Computed values

At the DFT (r2SCAN) level, Mg<sub>5</sub>RhAu<sub>6</sub> in Immm shows an interband ε2 (3 eV) of 7.7 and an interband ε2 (5 eV) of 3.6.
At the DFT (r2SCAN) level, Ba<sub>2</sub>Ga<sub>3</sub>Sn in Fmmm shows a mean Bader basin volume (Ba) of 30.1 Å³, a mean Bader basin volume (Ga) of 28.3 Å³ and a mean Bader basin volume (Sn) of 37.5 Å³.
At the DFT (r2SCAN) level, Ta<sub>4</sub>Cu<sub>3</sub> in P6/mmm shows an electrons per atom (filled shells, Ta 5d) of 4.1, a band centre from the Fermi level (filled shells, Ta 5d) of -2.19 eV, an electrons per atom (filled shells, Cu 3d) of 9.6 and a band centre from the Fermi level (filled shells, Cu 3d) of -3.41 eV.
According to r²SCAN+rVV10 shifted to the HSE06 gap, Sr<sub>3</sub>In<sub>2</sub>P<sub>4</sub> in Pnnm has a refractive index at long wavelengths of 2.90, an electronic permittivity of 8.43, a refractive index at 589 nm of 3.23, a birefringence at long wavelengths of 0.121, a birefringence at 589 nm of 0.263 and an onset of direct absorption at 1 per μm of 1.45 eV.
According to DFT (r2SCAN), Sr2ZnGeSi2 in P63/mmc has an interband ε2 (3 eV) of 16 and an interband ε2 (5 eV) of 6.0.
At the DFT (r2SCAN) level, NaMnSeS in Pmmn shows a Neel temperature of 46 K, a mean field temperature of 184 K and a Curie Weiss temperature of -342 K.
At the r²SCAN+U level, Ba<sub>3</sub>NiRuSbO<sub>9</sub> in P-3m1 shows a mean Bader basin volume (Ba) of 22.1 Å³, a mean Bader basin volume (Ni) of 8.7 Å³, a mean Bader basin volume (Ru) of 9.8 Å³, a mean Bader basin volume (Sb) of 8.8 Å³ and a mean Bader basin volume (O) of 12.8 Å³.
At the DFT (r2SCAN) level, Pd<sub>6</sub>Ge<sub>2</sub>Si in P-62m shows a formation energy of -0.60 eV per atom.
At the DFT (r2SCAN) level, Ti5NbC6 in C2/m shows a shear modulus of 204 GPa, a Young's modulus of 489 GPa, a Poisson ratio of 0.20, a density of 5.42 g/cm³, a hydrostatic bulk modulus of 272 GPa and a universal anisotropy index of 0.00.
According to DFT (r2SCAN), AlGeO<sub>3</sub> in P-31m has an electron density of states mass of 0.44 m_e, an effective density of conduction states at 300 K of 7.4e+18 per cm³, a distance to the next conduction band of 2.15 eV, a hole mass of 0.78 m_e, a hole density of states mass of 1.0 m_e and an effective density of valence states at 300 K of 2.6e+19 per cm³.
At the r²SCAN+rVV10 level, Ba<sub>2</sub>WS<sub>5</sub> in I4mm shows a nearest neighbours (W–S) of 2.13 Å and a nearest neighbours (Ba–S) of 3.26 Å.
At the DFT (r2SCAN) level, Sc<sub>4</sub>Rh<sub>2</sub>CuAg in R-3m shows a wavelength (dip in reflectance) of 480 nm and a reflectance (dip in reflectance) of 30 %.